Computed values

crystal	symmetry	system	theory	remark	change in work of separation per W solute atom vs. the undoped crystal, without surface relaxation [eV]	maximum traction under rigid separation [GPa]	change in peak cohesive stress (σ<sub>max</sub> − σ<sub>max</sub>,pure)/σ<sub>max</sub>,pure [%]
Ir	Fm-3m	cleavage through a sheet of W on Ir sites in the (111) plane, 3.91 W per nm² or 1 per 4 primitive cells of the plane, neutral cell, cut between atomic planes 2.22 Å apart	r2SCAN meta-GGA	not checked against measurements	0.60	44.6	5.0